Calculated properties

| compound | space group | case | functional | remark | result |
|---|---|---|---|---|---|
| BaSrAl2 intermetallic | Cmcm, orthorhombic | (1 1 0) face, 8.8 Å film | MS1 | - | electronic density of states near the Fermi level (within about 0.2 eV) 0.989 states/eV per atom |
| Zr2MoRh intermetallic | P4/mmm, tetragonal | Mo-site Pb (Pb_{Mo}), 1 in 8 | HSE06 hybrid DFT | - | electronic density of states near the Fermi level (within about 0.4 eV) 0.622 states/eV per atom |
| Hf5TiMo2N8 (hafnium titanium molybdenum nitride) | P2/m, monoclinic | - | PET-OMat-S (machine-learned potential) | doubtful: the cell and its end members may not have kept one structure | formation energy referenced to the R-3m phases of Ti3MoN4 and Hf3MoN4 1.691 meV/atom |
| HfGe3O8 | P2/m | neutral O vacancy (site 4 of 4), 48-atom cell, from the pure elements | HSE06 hybrid DFT | doubtful: it includes the strain energy of another functional's geometry | formation energy 5.65 eV |
| Ti3InN (titanium indium nitride) | R-3m, rhombohedral | Ti-site Nb (Nb_{Ti}), 1 in 21 | DFT (PBEsol) | - | lattice parameter along the a axis 5.911 angstrom; c 7.186 angstrom; average bond length at the dopant site (2 nearest neighbors) 2.201 angstrom; per-atom volume change ΔV/V_0 0.472 % |
| SnGe3 | C2/m | neutral Ge vacancy (site 3 of 6), 32-atom cell, Sn-rich | optB88-vdW | doubtful: it includes the strain energy of another functional's geometry | formation energy 1.44 eV |
| Al2CaSiO6 | Cc, monoclinic | Al-site Ni (Ni_{Al}) (6-fold site), 1 in 8 | r2SCAN meta-GGA | - | substitutional energy 6.37 eV |
| WNb2S4Se2 | - | Se-site P (P_{Se}) in a sheet, 1 in 8 | HSEsol | - | electronic density of states near the Fermi level (within about 0.4 eV) 0.350 states/eV per atom |